Computed values

At the r2SCAN+U level, elpasolite (NH4)2NaCrF6 shows an elastic tensor component C11 of 70.9 GPa, an elastic tensor component C12 of 31.6 GPa and an elastic tensor component C44 of 18.0 GPa.